Computed values

Compound; Space group; System; Functional; Remark; Result
YSc2AlN4; R-3m; -0.8% biaxial strain in the (10-10) plane; r2SCAN+D3(BJ)-ATM; -; "energy difference ΔE with respect to the unstrained lattice 2.021 meV per atom; average in-plane stress (tensile positive) -3.628 GPa"
CoZrSi2; #166; -; HSEsol; -; volume per atom 14 Å³/atom
Ni5Co; #123; -; r2SCAN+SOC; -; magnetic moment 0.9 μB/atom
Sc2SeO; #166; -; MACE-MPA-0 (machine-learned potential); without LO-TO splitting; highest-frequency Γ mode without LO–TO splitting 259 1/cm